First-principles data

Al3Y3Si2 (space group Cmcm, orthorhombic); DFT-r2SCAN; product of resistivity and electron mean free path along the least favourable axis: 26.8 ×10⁻¹⁶ Ω m²